Simulation summary

Formula	Case	Theory	Remark	Result
aqueous cleavage of the Si-C bond of Si(OH)3-CH2SiH3 (a cluster model of SiC or SiCO) by two HF	3 further explicit waters, etchant at 1 mol/L, its parts already together, a second alternative to the lowest path found, direct path with no adduct	ωB97M-V/C-PCM//B3LYP-D4	this method missed its lab check	Gibbs free energy of activation ΔG‡ at 25 °C for the greatest climb from the reactants or any previously reached minimum 175.1 kJ/mol
H3PO4-promoted aqueous hydrolysis of the Si–O bond in the borosilicate glass model cluster Si(OH)3–OB(OH)2	3 extra explicit H2O, [etchant] = 1 M, associative pathway	r²SCAN-D4/SMD//B3LYP-D4	this method missed its lab check	Gibbs free energy of activation ΔG‡ at 25 °C for the greatest climb from the reactants or any previously reached minimum 62.3 kJ/mol; common logarithm of the transition-state theory (TST) rate per bond per second in 1 molar etchant at 25 °C 1.9
aqueous Si(OH)F2-OSiH3 + HF2⁻ reaction (Si–O cleavage, SiO2 cluster model)	microsolvated by 3 extra waters, 1 mol/L etchant, associative route, not the most favorable path found	ωB97M-V/SMD//B3LYP-D4	this method missed its lab check	Gibbs free energy of activation ΔG‡ at 25 °C for the greatest climb from the reactants or any previously reached minimum 36.5 kJ/mol
Si–C acid hydrolysis by H3O⁺(aq) in SiC or SiCO modeled as a Si(CH2SiH3)2(OH)-CH2SiH3 cluster	microsolvated by 3 additional H2O, c(etchant) = 1 mol/L, dissociative path	r²SCAN-D4/SMD//B3LYP-D4	this method missed its lab check; probably too high, as the hydronium must stay beside the bond	Gibbs free energy of activation ΔG‡ at 25 °C for the greatest climb from the reactants or any previously reached minimum 142.6 kJ/mol; common logarithm of the transition-state theory (TST) rate per bond per second in 1 molar etchant at 25 °C -12.2
the aqueous cleavage of the Si-O bond of Si(OSiH3)2(SiH3)-OSiH3 (a cluster model of silicon's native oxide) by HF with H3O⁺	3 further explicit waters, etchant at 1 mol/L, its parts already together, associative path	ωB97M-V/C-PCM//B3LYP-D4	this method missed its lab check	Gibbs free energy of activation ΔG‡ at 25 °C for the greatest climb from the reactants or any previously reached minimum 72.8 kJ/mol; log₁₀(k_TST/s⁻¹) per bond (25 °C, [preassociated etchant] = 1 M) 0.0
Si–Si scission by aqueous HF/H3O⁺ in Si(SiH3)(OH)2-SiH3 (Si cluster model)	3 more waters included explicitly, 1 mol dm⁻³ etchant with its components already associated, proceeds associatively	ωB97M-V/SMD//B3LYP-D4	this method missed its lab check	Gibbs free energy of activation ΔG‡ at 25 °C for the greatest climb from the reactants or any previously reached minimum 87.6 kJ/mol; log₁₀(k_TST/s⁻¹) per bond (25 °C, [preassociated etchant] = 1 M) -2.6
the aqueous cleavage of the Ga-O bond of Ga(OH)2(H2O)-OGa(OH)2(H2O) (a cluster model of Ga2O3) by oxalic acid	3 further explicit waters, etchant at 1 mol/L, an alternative to the lowest path found, a path on which the metal first binds the new group	r²SCAN-D4/SMD//B3LYP-D4	this method missed its lab check; rough, as a constrained structure stands in for a saddle; the metal has fewer neighbors than in many solids, so may react far more easily than its film; the metal may hold too few waters; ωB97M-V's barriers on metals are below measured ones; forms with a further bridge, which can be much lower, were left out	Gibbs free energy of activation ΔG‡ at 25 °C for the greatest climb from the reactants or any previously reached minimum 57.0 kJ/mol
breaking of the Zr-O bond in a cluster model of ZrO2, ZrF3-OZr(OH)3, on reaction with HCl in the aqueous phase	route starting with metal binding of the new group, in 1 M pre-associated etchant with 3 extra explicit solvent waters	ωB97M-V/C-PCM//B3LYP-D4	this method missed its lab check; the metal has fewer neighbors than in many solids, so may react far more easily than its film; the metal may hold too few waters; ωB97M-V's barriers on metals are below measured ones; forms with a further bridge, which can be much lower, were left out	largest free energy barrier at 25 °C measured from the reactants or any preceding on- or off-pathway minimum 82.8 kJ/mol; log₁₀(k_TST/s⁻¹) per bond (25 °C, [preassociated etchant] = 1 M) -1.7